[DFT-r2SCAN] Si3Ge (P-4m2) containing 1.5×10²¹ C atoms/cm³ in place of 12.5% of the Ge atoms, chemically ordered alloy, ordered neutral dopants, lattice constants fixed at pristine r2SCAN values, dopant site symmetry -42m (remark: not checked against measurements): average distance from C to its nearest neighbors = 2.029 Å, displacement Δr of C relative to the host lattice site = 0.00 Å, mean nearest-neighbour distance at the substitution site in the pristine host = 2.396 Å
[r2SCAN+rVV10] Cu2O(100) with 5.6 bridging OH per nm² (a model of copper's native oxide), reaction O-H* + RuCp2 → O-Ru(C5H5)* + CpH (RuCp2 = bis(cyclopentadienyl)ruthenium), 1.43 nm² cell (remark: not checked against measurements): energy of the adsorbed products relative to the separated reactants = 0.49 eV, E(separated products) − E(separated reactants) = 1.32 eV, energy of desorption of the volatile product = 0.83 eV
[transition-state theory on rev-vdW-DF2//r2SCAN+rVV10] amorphous Si3N4 with 4.3 NH2 and 4.3 NH per nm², reaction [C6H4N3]* + Hf(NMe2)4 → NMe2* + [C6H4N3]Hf(NMe2)3 (Hf(NMe2)4 = tetrakis(dimethylamido)hafnium) at a full inhibitor layer of benzotriazole (bound by benzotriazole + NH2* → C6H4N3* + NH3; 3.4 per nm²), less one molecule per cell,, 1.16 nm² cell, gas at 10 Pa (remark: not checked against measurements; from a constrained structure, not a true saddle; its edge-sharing tetrahedra may be unusually reactive; one patch of a glass that a learned potential made; the slab has a lower form; the top may be a constrained point on the way into the layer; with estimated vibrations): log10 of the net rate per site in s⁻¹ at 150 °C, for this reaction in the absence of competing ones = -19.2, log10 of the net rate per site in s⁻¹ at 250 °C, for this reaction in the absence of competing ones = -16.9, log10 of the net rate per site in s⁻¹ at 350 °C, for this reaction in the absence of competing ones = -15.2
[collision theory for hard spheres 5 Å across] gas-phase reaction CH3CH2SH + Si(O)(OSiH3)2 → Si(OH)(OSiH3)2(SCH2CH3), second reactant: a molecular model of a silanone, which is an Si=O; surface modeled: silica (remark: not checked against measurements; no saddle was found, and the real rate may be far lower): log10 of an upper limit on the rate constant (cm³ molecule⁻¹ s⁻¹) at 100 °C in the high-pressure limit = -9.5, log10 of an upper limit on the rate constant (cm³ molecule⁻¹ s⁻¹) at 200 °C in the high-pressure limit = -9.4, log10 of an upper limit on the rate constant (cm³ molecule⁻¹ s⁻¹) at 300 °C in the high-pressure limit = -9.4, log10 of an upper limit on the rate constant (cm³ molecule⁻¹ s⁻¹) at 400 °C in the high-pressure limit = -9.3